At the r2SCAN level, a neutral S-site vacancy (VS) in In3S4 (space group Fd-3m, no. 227) (S-rich limit) (remark: Another defect let the crystal relax to a form that is 10 meV per atom lower, so the crystal may be unstable, though in a metal so small a gain may come from the sampling of k-points) shows a ΔEf of 0.35 eV. According to r2SCAN+rVV10, a neutral La vacancy in La5Si2P2 (space group Cmce) (site 4a at 0 0 0, La-rich) has a ΔEf of 1.61 eV. At the r2SCAN+U+rVV10 level, a neutral Te-site vacancy (VTe) in CoMoTeO6 (space group P21212, no. 18) (Te-rich limit) shows a ΔEf of 6.30 eV. According to r2SCAN+U, a neutral O vacancy in Ca2Fe2O5 (space group Pnma) (site 4c at 0.4 0.25 0.87, O-rich) has a ΔEf of 4.36 eV. At the r2SCAN level, a neutral Ti-site vacancy (VTi) in tetragonal strontium titanate (space group I4/mcm, no. 140) (Ti-rich limit) shows a ΔEf of 14.23 eV. At the r2SCAN level, a neutral C-site vacancy (VC) in niobium tin carbide MAX phase (C-rich limit) shows a ΔEf of 2.17 eV. At the r2SCAN level, a neutral Ho-site vacancy (VHo) in Ho5S7 (space group C2/m, no. 12) (4i, frac. coords. 0.11 0 0.42, μ_Ho at the Ho-rich limit) shows a ΔEf of 2.91 eV. At the r2SCAN level, a neutral Pd vacancy in CuPdP2O7 (space group C2/c) (Pd-rich) shows a ΔEf of 3.04 eV. According to r2SCAN+rVV10, a neutral Mg vacancy in Cu2MgSiTe4 (space group I-42m) (Mg-rich) has a ΔEf of 2.28 eV. According to r2SCAN, a neutral Sr-site vacancy (VSr) in SrCa2LaPt (space group P4/mmm, no. 123) (Sr-rich limit) has a ΔEf of 0.98 eV. According to r2SCAN, a neutral P vacancy in Ni3P (space group Pnma) (P-rich) has a ΔEf of 3.17 eV. At the r2SCAN level, a neutral Mo vacancy in ZrMoGe (space group Pnma) (Mo-rich) shows a ΔEf of 1.69 eV.